Computed values

We ran r2SCAN+rVV10 shifted to the HSE06 gap on Tl<sub>3</sub>Bi<sub>2</sub>CrS<sub>6</sub> (thallium bismuth chromium sulfide) (space group C2/m, #12) and found that its b-axis refractive index at 589 nm is 4.00, its refractive index (589 nm, nearly ⊥ bc plane) is 4.05 and its principal index of refraction at λ = 589 nm with vibration direction 5° from c is 4.49. We ran r2SCAN shifted to the HSE06 gap on Li2YbGeOS3 (space group Cm) and found that its principal index of refraction at λ = 589 nm with vibration direction 12° from c is 2.32, its index of refraction at 589 nm along a principal axis tilted 52° from a is 2.41 and its b-axis refractive index at 589 nm is 2.49. When NaTl<sub>2</sub>GaI<sub>4</sub> (sodium thallium gallium iodide) (space group P2/m, #10) is calculated with r2SCAN+rVV10 shifted to the HSE06 gap, the b-axis refractive index at 589 nm is 2.58, the index of refraction at 589 nm along a principal axis tilted 8° from a is 2.59 and the refractive index at 589 nm for light polarized nearly perpendicular to the ab plane is 2.63. When Ba2Mg2As2O (space group P63/mmc) is calculated with r2SCAN+rVV10 shifted to the HSE06 gap, the refractive index at 589 nm (E ⊥ c) is 3.21 and the n (E ∥ c, λ = 589 nm) is 2.74.